Task: estimate the r2SCAN+D3(BJ) result for rhombohedral Pt3Cu2 in No. 166 (remark: doubtful: the average over energy may be far from the value at the Fermi level itself, and can even change the other way).
Answer: density of states within about 0.2 eV of the Fermi level 0.756 states/eV per atom

Task: estimate the r2SCAN result for tetragonal Pt2PdCu3 in No. 123.
Answer: density of states within about 0.2 eV of the Fermi level 0.832 states/eV per atom, Drude plasma energy (mean over directions) 6.621 eV, Drude plasma energy (in the basal plane) 6.892 eV, Drude plasma energy (along c) 6.042 eV, resistivity times mean free path, ρλ (mean over directions) 7.962 10⁻¹⁶ Ω m² and resistivity times mean free path, ρλ (in the basal plane) 6.961 10⁻¹⁶ Ω m²

Task: estimate the HISS result for trigonal Ti3S2Te4 in No. 156 (P = 6 GPa).
Answer: density of states within about 0.2 eV of the Fermi level 0.240 states/eV per atom

Task: estimate the PBEsol result for cubic Hf3Te in No. 221.
Answer: density of states within about 0.2 eV of the Fermi level 0.981 states/eV per atom, mean Fermi velocity 3.799 10⁵ m/s, Drude plasma energy (mean over directions) 4.788 eV and resistivity times mean free path, ρλ (mean over directions) 10.46 10⁻¹⁶ Ω m²

Q: What does WC give for orthorhombic TaNbNi in No. 46?
A: The density of states within about 0.2 eV of the Fermi level is 1.111 states/eV per atom.

Task: estimate the HSE06 result for cubic MoSi in No. 198.
Answer: density of states within about 0.2 eV of the Fermi level 0.476 states/eV per atom

Task: estimate the SCAN+rVV10 result for tetragonal LaTi2AlC in No. 123 (remark: doubtful: the cells may be in different spin or electronic states, so their differences needn't come from the stated change).
Answer: density of states within about 0.2 eV of the Fermi level 0.949 states/eV per atom

Task: estimate the LDA result for tetragonal Sc2O in No. 129.
Answer: density of states within about 0.2 eV of the Fermi level 0.792 states/eV per atom